Computed values

crystal & space group & case & functional & remark & smallest-magnitude principal value of the ¹⁷O hyperfine tensor [MHz] & ¹⁷O HFC principal value A_ii (second largest in magnitude) [MHz] & ¹⁷O principal hyperfine coupling constant (largest in magnitude) [MHz] & core-polarization contribution to the ¹⁷O isotropic hyperfine coupling constant [MHz] \\
\hline
ZrHfO4 & Pc & (H_i–Ga_Hf) defect complex, polar orthorhombic phase, Hf and Zr in alternate (001) planes, charge +1, spin 1/2, about C1 symmetry, nucleus: O with 2 Hf at 2.05 to 2.12 Å and 1 Zr at 2.16 Å, 4.86 Å from the atom with the most spin & DFT-HSE06 & a lower, rearranged state exists & 0.05 & 0.19 & -11.3 & 3.13 \\
monoclinic HfO2 & P21/c & N on O's site next to Nb on Hf's site, charge +1, spin 1/2, on the O site with 3 Hf at a mean 2.08 Å, about C1 symmetry, nucleus: O with 3 Hf at 2.17 to 2.27 Å and 1 Nb at 2.20 Å, 2.85 Å from the atom with the most spin & DFT-HSE06 & this charge is never the stable one & -3.92 & -4.09 & -15.6 & 2.89 \\
m-ZrO2 & - & (O_i–Cl_O) defect complex, charge -2, spin 1/2, on the O site with 3 Zr at a mean 2.09 Å, about C1 symmetry, nucleus: O with 4 Zr at 2.12 to 2.28 Å, 2.12 Å from the atom with the most spin & DFT-HSE06 & - & 6.27 & 8.60 & -11.4 & 2.96 \\
sapphire (Al2O3) & - & (Y_Al–Cl_O) defect complex, charge +2, spin 1/2, about C1 symmetry, nucleus: O with 4 Al at 1.87 to 2.01 Å, 2.47 Å from the atom with the most spin & DFT-HSE06 & - & 2.92 & 2.99 & -44.8 & 13.1 \\